DFT results

formula & case & theory & remark & E_TS(covered) − E_TS(clean), both relative to the gas phase [eV] \\
\hline
reaction Si2Cl6* → 2 SiCl3* on Si-terminated tetragonal MoSi2(112) precovered with 2.4 (CH3)3CN per nm² & 1.65 nm² surface supercell & rev-vdW-DF2 & this method missed its lab check on clean surfaces' barriers; the clean surface's value is doubtful; only an estimate, as no saddle converged; the clean surface's cell may differ in width; it binds differently on the clean surface & 1.05 \\
the reaction IrF6* → IrF5* + F* on Si-terminated IrSi(011) (axes b < a < c) precovered with 7.6 Cl per nm² & 1.57 nm² cell & optB88-vdW//rev-vdW-DF2 & the same calculation in rev-vdW-DF2 missed its lab check on clean surfaces' barriers; the barrier may be too high, as the path starts above the reactants' lowest state; the layer rearranges into a higher form than its reference, and a lower one may exist; the saddle is mainly another motion than the bond's breaking; the clean surface's value is doubtful & 2.15 \\
reaction Pt(PF3)* → Pt* + PF3* on Si-terminated PtSi(011) (axes b < a < c) precovered with 12.7 Pt per nm² & 1.58 nm² surface supercell & rev-vdW-DF2 & this method missed its lab check on clean surfaces' barriers; the layer has a lower arrangement that the search missed; the barrier may be far too high, as the path may not begin at the reactant's lowest pose; the surface itself rearranges; counts from the reactant's rearranged layer; the top may be too high, as its layer is in a higher form than the reactant's; the layer is metastable; only an estimate, as no saddle converged & -1.05 \\
the reaction SiH2Cl2* → SiHCl2* + H* on Si-terminated TaSi2(10-12) precovered with 9.2 Cl per nm² & 1.53 nm² cell & optB88-vdW//rev-vdW-DF2 & the same calculation in rev-vdW-DF2 missed its lab check on clean surfaces' barriers; the layer has a lower arrangement that the search missed; the barrier may be too high, as the path starts above the reactants' lowest state; the surface itself rearranges; counts from the reactant's rearranged layer; the top may be too high, as its layer is in a higher form than the reactant's; may include a further rebuilding of the surface; the layer is metastable; it binds differently on the clean surface & 2.77 \\